First-principles data

| formula | theory | remark | W-Br bond length in the transition state (breaking bond) [Å] | imaginary frequency of the transition state (magnitude, rigid slab) [cm^-1] | Bader charge on the adsorbate in the transition state (net) [e] | ZPE difference between transition state and initial state [eV] |
|---|---|---|---|---|---|---|
| WO2Br* → WO2* + Br* on W(110) | rev-vdW-DF2 | an earlier saddle may be higher | 3.26 | 16 | -1.82 | -0.01 |